Calculated properties

Calculations on CsPdAu3C6N6 (P312) with vdW-DF3-opt2 yield a calculated bandgap energy of 0.0 eV.
Calculations on Co2BiAsS2 (P21, no. 4) (lattice parameters set to Ir2BiAsS2 values) with DD-RSH-CAM yield a calculated bandgap energy of 1.2 eV.
With HSEsol, we obtain for NaHoO2 (C2/m, no. 12) (P2/m ordering, 50% unlike pairs) a calculated bandgap energy of 5.2 eV.
With vdW-DF-C09, we obtain for Cu3AuSn6 (R-3m) (on the lattice of Pd3AuSn6) a calculated bandgap energy of 0.0 eV.